{"compound": "La2 O12 Te3", "space_group": "P-3m1", "method": "HSE", "computed band-gap energy [eV]": 4.1}
{"compound": "Cs3 H3 S2 Se1", "space_group": "P-1", "method": "HSE", "computed band-gap energy [eV]": 3.9}
{"compound": "O8 P2 Rb1 Ta1", "space_group": "P-3", "method": "HSE", "computed band-gap energy [eV]": 5.4}
{"compound": "Ba1 Hf1 O9 Si3", "space_group": "P321", "method": "HSE", "computed band-gap energy [eV]": 6.4}